Calculated properties

When the formation of HfF<sub>3</sub> and HF from HfF<sub>4</sub> and a free H atom via gas-phase abstraction is calculated with transition-state theory with Eckart tunneling on PW6B95-D3(BJ)//ωB97X-D3(BJ) (remark: not checked against measurements; strong spin-orbit coupling is left out), the log10 of the bimolecular rate constant in cm³/(molecule·s) at 100 °C (high-pressure limit) is -23.4, the log10 of the bimolecular rate constant in cm³/(molecule·s) at 200 °C (high-pressure limit) is -20.6, the log10 of the bimolecular rate constant in cm³/(molecule·s) at 300 °C (high-pressure limit) is -18.7 and the log10 of the bimolecular rate constant in cm³/(molecule·s) at 400 °C (high-pressure limit) is -17.4.